Calculated properties

r2SCAN+U run on NiAlO2 [P21/m] finished: net spin moment = 0.00 μB/atom
r²SCAN run on SrY2BiSe6 [P63/mcm] finished: net spin moment = 0.00 μB/atom
r²SCAN run on magnesium zirconium oxide Mg₂ZrO₄ [C2/c, no. 15] finished: net spin moment = 0.00 μB/atom
r2SCAN+rVV10 run on cesium osmium bromide Cs₂OsBr₆ [I4/mmm, no. 139] finished: net spin moment = 0.00 μB/atom